Formula; System; Method; Remark; Result
distorted cubic TaN(100) without adsorbates; "surface Ta atom (bonded to 5 N, and to O of the adsorbate; 0.6 Å below the adsorbate-free surface's top heavy atom; one of 2 alike) beside intact adsorbed HCOOH, coverage 0.65 × 10¹⁴ cm⁻²"; PBEsol ΔSCF on r2SCAN+rVV10 geometries; "its lab check passed, but had no case like this; the thin slab distorts; the surface is metastable, as it has a lower form; the slab is probably too thin, so it may be 0.4 eV off; at best metastable, as a reacted form is lower"; XPS chemical shift of Ta 4f7/2 from the substrate component -0.18 eV
silanol-terminated SiO2 (α-cristobalite, (101) face) with 4.9 single ≡Si–OH sites per nm²; Ta atom (bonded to 5 O, and to O of the surface) of intact adsorbed Ta(OEt)5, coverage 0.61 × 10¹⁴ cm⁻²; PBEsol ΔSCF on r2SCAN+rVV10 geometries; "not checked against measurements; less sure for a transition metal in a compound"; core-level Ta 4f7/2 binding-energy shift (relative to Ta bonded to 5 O in gaseous Ta(OEt)5) 0.21 eV